{"compound": "4H-SiC", "space_group": "P63mc", "system": "interstitial Fe, 4H polytype, neutral, 2 unpaired electrons, 1e20 defects/cm³", "method": "HSE06 (partly with r²SCAN force constants) + T-matrix and Boltzmann transport", "remark": "the same calculation in r2SCAN missed its lab check; leaves out scattering by the defect's spin or reorientation; from a small supercell, whose images affect the defect strongly", "mean defect scattering rate of 2 THz phonons [ns⁻¹]": 1.0, "mean defect scattering rate of 3 THz phonons [ns⁻¹]": 130, "mean defect scattering rate of 4 THz phonons [ns⁻¹]": 44, "mean defect scattering rate of 6 THz phonons [ns⁻¹]": 250, "mean defect scattering rate of 8 THz phonons [ns⁻¹]": 140, "mean defect scattering rate of 12 THz phonons [ns⁻¹]": 140}